DFT results

Q: What does r²SCAN give for a neutral N vacancy defect (v_N) in Ca₂La₄As₃N₂ [I4/mmm, tetragonal] (calculated in a cell of 33 atoms)?
A: The mean outward NN displacement Δr around the defect is 0.064 Å and the largest displacement of a host atom is 0.223 Å.

Task: estimate the r²SCAN result for a neutral Pd vacancy defect (v_Pd) (site 1 of 3) in Fe₂Pd₅Au [Pbam, orthorhombic] (calculated in a cell of 32 atoms).
Answer: mean outward NN displacement Δr around the defect -0.050 Å and largest displacement of a host atom 0.115 Å

Q: What does r²SCAN give for a neutral Sr vacancy defect (v_Sr) in Sr₂Au₄AlSn₃ [P-4m2, tetragonal] (calculated in a cell of 30 atoms)?
A: The mean outward NN displacement Δr around the defect is -0.008 Å and the largest displacement of a host atom is 0.171 Å.

Task: estimate the r²SCAN result for neutral antisite Ti on the In sublattice (Ti_In) in Ti₂WIn [P4/mmm, tetragonal] (calculated in a cell of 32 atoms).
Answer: mean outward NN displacement Δr around the defect -0.044 Å and largest displacement of a host atom 0.104 Å

Task: estimate the r²SCAN result for a neutral Mg-on-Zr antisite in Mg2ZrO4 [Fd-3m] (28-atom cell).
Answer: mean outward NN displacement Δr around the defect 0.037 Å and largest displacement of a host atom 0.048 Å

Task: estimate the r²SCAN result for a neutral Ca vacancy defect (v_Ca) in Ca₂Ni₃AgSb₄ [P-4m2, tetragonal] (calculated in a cell of 30 atoms).
Answer: mean outward NN displacement Δr around the defect -0.011 Å and largest displacement of a host atom 0.069 Å

Task: estimate the r²SCAN result for a neutral Ir vacancy defect (v_Ir) (next to 6 La and 3 Sb) in LaIrSb [P31m, trigonal] (calculated in a cell of 27 atoms).
Answer: mean outward NN displacement Δr around the defect 0.037 Å and largest displacement of a host atom 0.165 Å

Task: estimate the r²SCAN result for a neutral Cu vacancy defect (v_Cu) in AgCu₂GaS₄ [Pmn2₁, orthorhombic] (calculated in a cell of 32 atoms).
Answer: mean outward NN displacement Δr around the defect -0.008 Å and largest displacement of a host atom 0.082 Å

Task: estimate the r²SCAN result for a neutral Au-on-Ga antisite in Sr2Au3Ga [Pmm2] (24-atom cell).
Answer: mean outward NN displacement Δr around the defect 0.178 Å and largest displacement of a host atom 0.187 Å

Task: estimate the r²SCAN result for neutral antisite Sn on the Ge sublattice (Sn_Ge) in Ru₂GeSn [P4/mmm, tetragonal] (calculated in a cell of 32 atoms).
Answer: mean outward NN displacement Δr around the defect 0.053 Å and largest displacement of a host atom 0.053 Å

Task: estimate the r²SCAN result for a neutral Ge vacancy (site 3 of 5) in SnGe5Si8 [R3m] (42-atom cell) (remark: doubtful: a label or description may not fit the structure that was computed).
Answer: mean outward NN displacement Δr around the defect -0.612 Å

Task: estimate the r²SCAN result for neutral antisite Rh on the Ru sublattice (Rh_Ru) (next to 5 Rh and 7 Ru) in Ru₄Rh₃ [P6₃/m, hexagonal] (calculated in a cell of 28 atoms).
Answer: mean outward NN displacement Δr around the defect 0.013 Å and largest displacement of a host atom 0.019 Å